Formula & Symmetry & Case & Theory & Remark & Energy of formation [eV/atom] \\
\hline
Sr2IrO3 & Immm & - & vdW-DF-cx & - & -2.3 \\
SrRuGe3 & I4mm & - & N12 & doubtful: it includes the strain energy of another functional's geometry & -0.4 \\
InGaS$_3$ & P6$_1$ & - & DFT (PBEsol) & - & -0.7 \\
InGaTe3 & Cmc21 & - & SevenNet-l3i5+D3(BJ) (machine-learned potential) & - & -0.3 \\
SrPdZnGa$_2$ & I-4m2 & - & DFT (PBEsol) & - & -0.5 \\
Mg2HgZnS4 & I-42m & - & WC & doubtful: it includes the strain energy of another functional's geometry & -1.0 \\
Co$_3$Si & Pmmn & - & r2SCAN meta-GGA & - & -0.2 \\
Zn$_5$HgSe$_4$Te$_2$ & P31m & - & DFT (PBEsol) & - & -0.5 \\
PdPt$_2$NiS$_8$ & C2/m & - & N12 & doubtful: it includes the strain energy of another functional's geometry & -0.2 \\
K$_2$SCl$_6$ & Fm-3m & - & r2SCAN meta-GGA & - & -1.2 \\
SrAg$_2$SbAs & P4/nmm & - & MS1 & doubtful: it includes the strain energy of another functional's geometry & -0.5 \\
HfTaS₂Se₂ & #12 & ultrathin sheet, 1 layer & MS0 & doubtful: it includes the strain energy of another functional's geometry & -1.1 \\
Rb$_3$IrO$_4$ & I4/mmm & - & SevenNet-0 (machine-learned potential) & - & -1.2 \\
Hf$_2$Se$_3$ & P2$_1$/m & - & PET-MAD-S 1.6 (machine-learned potential) & - & -1.4 \\
GaGeTe3 & P-31m & - & DFT-LDA & - & -0.1 \\
InAl$_4$AsP$_4$ & Imm2 & - & DFT (PBEsol) & - & -0.5 \\
Cs2NH5 & Cm & - & PET-MAD-S 1.6+D3(BJ) (machine-learned potential) & - & -0.3 \\
BeHg$_2$Te$_3$ & P3m1 & - & HSE06 hybrid DFT & - & -0.3 \\
LaNi$_4$Ge$_2$ & I4/mcm & - & HSE06 hybrid DFT & doubtful: it includes the strain energy of another functional's geometry & -0.5 \\
NaLiMnBr$_2$Cl$_2$ & Pm & - & DFT-LDA & doubtful: it includes the strain energy of another functional's geometry & -1.5 \\
NpSeO$_5$ & P2$_1$/m & - & r²SCAN+D3(BJ) & - & -2.0 \\
Sr$_2$Ca$_3$IrPd & P-1 & - & DFT (PBEsol) & - & -0.3 \\
GaSc2Al2N5 & C2/m & - & r2SCAN meta-GGA & - & -1.4 \\
Pt$_4$S$_5$Te$_3$ & Pm & 2D form, 1L nanosheet & r²SCAN+D3(BJ) & - & -0.4 \\